Calculated properties

gas-phase dissociation La(NEtMe)2(OH) → La(NEtMe)2 + OH / PBE0-D3(BJ)//ωB97X-D3(BJ) (remark: not checked against measurements) / bond dissociation energy at 0 K 5.06 eV
a-In-Ga-O (cation ratio In:Ga = 2:1), In atom (bonded to 5 O; 3.74 Å from the defect) at an O vacancy holding one H (charge +1; as H on metal; the missing O was bonded to 2 In and 2 Ga; nearest metals Ga at 1.8 Å, In at 2.2 Å, Ga at 2.3 Å, In at 2.4 Å and Ga at 3.4 Å) / r²SCAN (remark: not checked against measurements; a learned potential made the glass; the structure isn't a minimum in HSE06; without the cell's charged background, about 0.2 eV higher per unit of positive charge; with the core hole its sign may differ) / initial-state In 1s binding-energy shift (relative to its element's mean in the defect-free film) 0.15 eV / initial-state In 1s binding-energy shift (relative to the same atom without the defect) -0.01 eV
beta-Ga2O3 (C2/m), Rh on Ga's site, charge +1, spin 1/2, on the Ga site with 6 O at a mean 2.00 Å, about Cs symmetry, nucleus: O with 2 Ga at 1.86 to 1.98 Å and 1 Rh at 1.97 Å, 1.97 Å from the atom with the most spin, mean of 2 alike / r2SCAN on HSE06 geometries / quadrupole coupling eQVzz/h of ¹⁷O 5.63 MHz / net spin on the atom (in its Voronoi cell) 0.052 electrons
HfZrO4 (Pc), Rh substituting for Hf (Rh_Hf), net spin 1 μB at charge -4 and 0 μB at charge -5, in a metastable form at charge -4 / HISS (remark: it has rearranged away from the named sites; one charge is never the lowest (negative U); such values missed their lab check) / relaxation energy (charge -4, from the geometry of charge -5) 1.22 eV / Huang Rhys factor (charge -4, from the geometry of charge -5) 39 / effective phonon energy (charge -4, along the -4/-5 configuration coordinate) 26 meV / relaxation energy (charge -5, from the geometry of charge -4) 1.37 eV / Huang Rhys factor (charge -5, from the geometry of charge -4) 41 / effective phonon energy (charge -5, along the -4/-5 configuration coordinate) 29 meV
F-substituted fluorinated rutile GeO2(110) (0.9 O/nm² replaced, 2 F per O, starting from 5.6 terminal and 5.6 bridge-bonded F/nm²), 1.07 nm² cell / r2SCAN+rVV10 (remark: a rebuilt layer, which a real surface needn't reach; sensitive to the slab's thickness) / mean Bader charge before the modification (lifted surface Ge bonded to 1 F of the added atoms) 2.65 e / mean Bader charge after the modification (lifted surface Ge bonded to 1 F of the added atoms) 2.65 e / mean length of the intact back bonds to F, O before the modification (lifted surface Ge bonded to 1 F of the added atoms) 1.872 Å / mean length of the intact back bonds to F, O after the modification (lifted surface Ge bonded to 1 F of the added atoms) 1.848 Å
zinc at the Σ7 (321)[-111] symmetric tilt grain boundary in fcc iridium, one solute atom per 0.83 nm² / r²SCAN (remark: this method missed its lab check) / segregation energy from a substitutional site in bulk Ir (negative if bound) (most stable site) -0.14 eV
first transition state in the aqueous cleavage of the Si-O bond of SiH3-OH by water (helped by H3PO4), 3 further explicit waters, etchant at 1 mol/L, associative path; at this point: Si-O forms and H transfer / ωB97M-V/SMD//B3LYP-D4 / Si-O Wiberg bond order (bond to the leaving group) 0.55 / intrinsic atomic orbital charge on the central Si 0.98 e / intrinsic atomic orbital charge on the leaving O -0.80 e / Si-O Wiberg bond order (forming bond) 0.23
fluorinated monoclinic ZrO2(001), with 7.5 bridging F per nm², etch step HBr(g) → Br (on 1 Zr) + H (on 1 O) (HBr splitting its H-Br bond, starting over Zr and O), 1.07 nm² cell / HSE06-D3(BJ)//r2SCAN+rVV10 (remark: not checked against measurements) / reaction energy (from the separated reactants to the product) -1.42 eV
thermal-mode ALD of Mo5Si3, step 1 MoCl4, step 2 SiH3CH3, on the Si-terminated Mo5Si3(110) growth surface, doses: 10 Pa for 2 s then 100 Pa for 10 s, with 5 s purges / a mean-field microkinetic model on RPBE//rev-vdW-DF2 (worse than guessing on published processes) (remark: this model missed its lab check; some by-products' volatility is assumed; saturation is unsure, as dense layers rebuild the surface; self-limited growth, off the film's composition, with solid C favoured; not yet steady) / net Mo growth per cycle (400 °C) 0.20 atoms/nm² / net Si growth per cycle (400 °C) 0.41 atoms/nm²
CC(O)CC(CF2)O* → CCCC(CF2)O* + O* on η2-CuAl(001) (Al/Cu-terminated, axis convention b < c < a) / optB88-vdW//rev-vdW-DF2 (remark: the same calculation in rev-vdW-DF2 missed its lab check; the surface itself rearranges) / activation barrier from the adsorbed reactant 0.97 eV
CH3CH2I(ads) → CH2CH2I(ads) + H(ads) on Mo(110) at a PF3 precoverage of 3.6 nm⁻², 1.12 nm² cell / harmonic transition-state theory on RPBE//rev-vdW-DF2 (remark: the saddle is mainly another motion than the bond's breaking; further bonds break past the saddle) / log10 of the forward rate constant in s⁻¹ (200 °C) 7.7 / log10 of the forward rate constant in s⁻¹ (300 °C) 8.5 / log10 of the forward rate constant in s⁻¹ (400 °C) 9.0 / log10 of the backward rate constant in s⁻¹ (300 °C, per site at unit coverages) 8.7
wurtzite AlN (P63mc), Se on N's site, net spin 0 μB at charge +1 and 1 μB at charge 0 / HSE06 (remark: from an extrapolated curve; such barriers missed their lab check, and real ones can be far lower) / classical capture barrier from the configuration-coordinate curves (electron capture at charge +1) 0.15 eV / Marcus capture barrier (electron capture at charge +1) 0.16 eV